r²SCAN+rVV10 gives a sheet of InSiS3 (C2/m) (1 layer) an electron affinity (EA) of 4.31 eV.
HSEsol predicts that an ultrathin sheet of MgPSe₃ (No. 148) (1 monolayer) has an electron affinity (EA) of 3.60 eV.
r²SCAN+rVV10 gives the (010) surface of Ga2NP (Cm) (7.0 Å film) an electron affinity (EA) of 4.11 eV.
HSE06 hybrid DFT predicts that a (100)-oriented surface of CaWO₄ (calcium tungsten oxide) (No. 141) (11.0 Å thick) has an electron affinity (EA) of 2.67 eV.
HSE06 hybrid DFT predicts that the (100) surface of Rb5H3Cl2 (C2/m) (12.5 Å film) has an electron affinity (EA) of 1.05 eV.
HSE06 hybrid DFT predicts that the (11-20) surface of Al4AsSb3 (P3m1) (10.6 Å film) has an electron affinity (EA) of 3.72 eV.
r²SCAN+D3(BJ) gives a (100)-oriented surface of TiSr₂O₃F₂ (No. 129) (7.5 Å thick) an electron affinity (EA) of 2.20 eV.
HSEsol gives the (100) surface of Cs2GeI4 (I4/mmm) (14.5 Å film) an electron affinity (EA) of 3.65 eV.